Computed values

We ran hybrid DFT (HSE06) on Ca2BiSbO7 in Imma, orthorhombic and found that its mean interatomic distance between antimony and its 6 nearest neighbouring atoms is 1.989 Å.
We ran hybrid DFT (HSE06) on Sr2SbAsO6 in C2/m, monoclinic and found that its mean interatomic distance between antimony and its 6 nearest neighbouring atoms is 1.995 Å and its mean interatomic distance between arsenic and its 6 nearest neighbouring atoms is 2.110 Å.
When Sr4Pd8BiSb3 in Fmm2, orthorhombic is calculated with DFT (r2SCAN), the mean interatomic distance between antimony and its 6 nearest neighbouring atoms is 2.723 Å.
We ran DFT (r2SCAN) on Sc4PAsBiSb in Imma and found that its mean interatomic distance between antimony and its 6 nearest neighbouring atoms is 2.844 Å.
We ran DFT (r2SCAN) on In3Au2SbP4 in Cm, monoclinic and found that its mean interatomic distance between antimony and its 6 nearest neighbouring atoms is 2.924 Å and its mean interatomic distance between phosphorus and its 6 nearest neighbouring atoms is 2.723 Å.
We ran DFT (PBEsol) on Au4In3Sb in Cm, monoclinic and found that its mean interatomic distance between antimony and its 6 nearest neighbouring atoms is 2.869 Å and its mean interatomic distance between indium and its 6 nearest neighbouring atoms is 2.858 Å.
When SbAsSSe2 in Cm is calculated with r²SCAN+D3(BJ), the mean interatomic distance between antimony and its 6 nearest neighbouring atoms is 2.815 Å and the mean interatomic distance between arsenic and its 6 nearest neighbouring atoms is 2.732 Å.
We ran DFT (r2SCAN) on LaY5Sb6 in C2/m and found that its mean interatomic distance between antimony and its 6 nearest neighbouring atoms is 3.137 Å.
When Sc10SbAs7Se2 in Pm is calculated with DFT (r2SCAN), the mean interatomic distance between antimony and its 6 nearest neighbouring atoms is 2.826 Å and the mean interatomic distance between arsenic and its 6 nearest neighbouring atoms is 2.740 Å.
We ran DFT (r2SCAN) on Al3Sb2As in Cmcm and found that its mean interatomic distance between antimony and its 6 nearest neighbouring atoms is 2.865 Å.
We ran DFT (r2SCAN) on BiSb3Ge2O10 in P1, triclinic and found that its mean interatomic distance between antimony and its 6 nearest neighbouring atoms is 2.395 Å.
We ran r²SCAN+D3(BJ) on SbAs5S3Se6 in Cm and found that its mean interatomic distance between antimony and its 6 nearest neighbouring atoms is 2.791 Å and its mean interatomic distance between arsenic and its 6 nearest neighbouring atoms is 2.674 Å.